Simulation summary

When Fe3Co3Pd2 (P4mm) is calculated with r2SCAN, the density of states within about 0.2 eV of the Fermi energy is 0.453 states/eV per atom, the spin polarisation in the vicinity of the Fermi level is -45.22 % and the largest atomic spin magnetic moment is 3.144 μ_B.

When PtSbSe (P3m1) is calculated with r2SCAN, the density of states within about 0.2 eV of the Fermi energy is 0.414 states/eV per atom, the average Fermi velocity is 7.226 10⁵ m/s and the total-energy difference E − E_P213 is 84.77 meV per atom.

When CaMnAs (P4/nmm) (at 4.5 GPa) is calculated with HSE06, the density of states within about 0.2 eV of the Fermi energy is 0.155 states/eV per atom, the spin polarisation in the vicinity of the Fermi level is -98.36 % and the largest atomic spin magnetic moment is 4.194 μ_B.

We ran HSE06 on CoCuAl (I4mm) (external pressure of 8 GPa) and found that its density of states within about 0.2 eV of the Fermi energy is 0.258 states/eV per atom and its average Fermi velocity is 7.468 10⁵ m/s.

We ran rev-vdW-DF2 on Pt2Se3 (R-3m) ((0001) plane strained biaxially by -2%) and found that its density of states within about 0.2 eV of the Fermi energy is 0.283 states/eV per atom, its total energy per atom referenced to zero strain is 9.115 meV per atom and its half-trace of the in-plane stress tensor (compression negative) is -3.595 GPa.

When ZrPd7Pt (Imm2) (keeping the WPd7Pt lattice) is calculated with r2SCAN, the density of states within about 0.2 eV of the Fermi energy is 0.840 states/eV per atom.

When CaPt2Au4 (I4/mmm) (+1.2% [110] uniaxial strain) is calculated with r²SCAN+SOC, the density of states within about 0.2 eV of the Fermi energy is 0.415 states/eV per atom.

We ran WC on Hf2Si (I4/mcm) (-3% [100] uniaxial strain) and found that its density of states within about 0.2 eV of the Fermi energy is 0.427 states/eV per atom.

We ran HSE06 on B1 InP and found that its density of states within about 0.2 eV of the Fermi energy is 0.417 states/eV per atom and its average Fermi velocity is 8.241 10⁵ m/s.

When Ta3W2CN4 (P3m1) is calculated with r²SCAN+SOC, the density of states within about 0.2 eV of the Fermi energy is 0.212 states/eV per atom.

When B2 RuGa (Pm-3m) ((001) plane strained biaxially by +1.5%) is calculated with PBEsol, the density of states within about 0.2 eV of the Fermi energy is 0.882 states/eV per atom, the average Fermi velocity is 4.886 10⁵ m/s, the total energy per atom referenced to zero strain is 5.497 meV per atom and the half-trace of the in-plane stress tensor (compression negative) is 4.580 GPa.

When HfNb2Si3Ge3 (C2) is calculated with PBEsol, the density of states within about 0.2 eV of the Fermi energy is 0.237 states/eV per atom.

When Ti6RhPd (Pm-3) is calculated with r2SCAN (remark: doubtful: the average over energy may be far from the value at the Fermi level itself, and can even change the other way), the density of states within about 0.2 eV of the Fermi energy is 1.373 states/eV per atom.

We ran r2SCAN on Fe5PtPdNi3 (Amm2) and found that its density of states within about 0.2 eV of the Fermi energy is 0.594 states/eV per atom, its spin polarisation in the vicinity of the Fermi level is -56.23 % and its largest atomic spin magnetic moment is 3.128 μ_B.

We ran PBEsol on NiAl3 (Pmmm) ((010) plane strained biaxially by -2.4%) and found that its density of states within about 0.2 eV of the Fermi energy is 0.409 states/eV per atom, its average Fermi velocity is 7.277 10⁵ m/s, its total energy per atom referenced to zero strain is 11.06 meV per atom and its half-trace of the in-plane stress tensor (compression negative) is -5.487 GPa.

When Zr4GaSiC2 (P-6m2) (+1.2% biaxial strain in the (10-10) plane) is calculated with PBEsol, the density of states within about 0.2 eV of the Fermi energy is 0.352 states/eV per atom, the total energy per atom referenced to zero strain is 4.182 meV per atom and the half-trace of the in-plane stress tensor (compression negative) is 3.457 GPa.